monoclinic N2O5 (space group C2/c), gap: G0W0 by the Bethe-Salpeter equation (on r²SCAN's bands, from G0W0's gap) => calculated photon energy of the first bright exciton (counted from G0W0's gap) 5.68 eV
tetragonal Sn4O(PO4)2 (space group I-4), gap: G0W0 by the Bethe-Salpeter equation (on r²SCAN's bands, from G0W0's gap) => calculated photon energy of the first bright exciton (counted from G0W0's gap) 3.82 eV
orthorhombic LiCN (space group Pmmn), gap: G0W0 by the Bethe-Salpeter equation (on r²SCAN's bands, from G0W0's gap) => calculated photon energy of the first bright exciton (counted from G0W0's gap) 6.22 eV
Si(OH)F3 (space group C2221), gap: G0W0 by the Bethe-Salpeter equation (on r²SCAN's bands, from G0W0's gap) => calculated photon energy of the first bright exciton (counted from G0W0's gap) 10.31 eV
tetragonal Li2CaGeO4 (space group I-42m), gap: G0W0 by the Bethe-Salpeter equation (on r²SCAN's bands, from G0W0's gap) => calculated photon energy of the first bright exciton (counted from G0W0's gap) 6.78 eV
monoclinic BeP2O4F4 (space group C2/c) by the Bethe-Salpeter equation (on r²SCAN's bands, from G0W0's gap) => calculated photon energy of the first bright exciton (counted from G0W0's gap) 9.00 eV
monoclinic K2Si2O5 (space group C2/c), gap: G0W0 by the Bethe-Salpeter equation (on r²SCAN's bands, from G0W0's gap) => calculated photon energy of the first bright exciton (counted from G0W0's gap) 6.54 eV
NZP-type RbTi2(PO4)3 by the Bethe-Salpeter equation (on r²SCAN's bands, from G0W0's gap) => calculated photon energy of the first bright exciton (counted from G0W0's gap) 4.30 eV
triclinic S3O8 (space group P1), gap: G0W0 by the Bethe-Salpeter equation (on r²SCAN's bands, from G0W0's gap) => calculated photon energy of the first bright exciton (counted from G0W0's gap) 5.30 eV
cubic Rb2SnBr6, gap: G0W0 by the Bethe-Salpeter equation (on r²SCAN's bands, from G0W0's gap) => calculated photon energy of the first bright exciton (counted from G0W0's gap) 3.42 eV
cubic CsInBr3 (space group Fm-3m), gap: G0W0 by the Bethe-Salpeter equation (on r²SCAN's bands, from G0W0's gap) => calculated photon energy of the first bright exciton (counted from G0W0's gap) 2.31 eV
monoclinic Na3AsO2S2 (space group Cm), gap: G0W0 by the Bethe-Salpeter equation (on r²SCAN's bands, from G0W0's gap) => calculated photon energy of the first bright exciton (counted from G0W0's gap) 4.82 eV